gaseous GeCl3(NHtBu)⁻, doublet, anion of: (tert-butylamino)trichlorogermane by ωB97X-D3(BJ) => largest Cl-Ge-N angle 105 degrees